Computed values

Crystal & System & Functional & Vacuum work function [eV] \\
\hline
Cu$_{2}$MnRb$_{2}$Te$_{4}$ & slab model of the (110) surface, thickness: approx. 8 Å, indexing: ordered cell & DFT-LDA & 4.35 \\